crystal & system & method & remark & calculated mean energy of the minority-spin Ge s level in the gap (above the valence band edge) [eV] & calculated bottom of the minority-spin Ge s level in the gap (above the valence band edge) [eV] & calculated top of the minority-spin Ge s level in the gap (above the valence band edge) [eV] & filling of the minority-spin Ge s level in the gap [%] & share on Ge of the minority-spin Ge s level in the gap [%] \\
\hline
AlN (space group P63mc) doped with 1.3×10²¹ cm⁻³ Ge (2.78% of the Al sublattice) & periodic dopants in the neutral charge state, lattice vectors of the r2SCAN-relaxed undoped host, spin-orbit effects omitted & TASK on r2SCAN geometries & not checked against measurements & 5.29 & 5.04 & 5.40 & 0.0 & 36 \\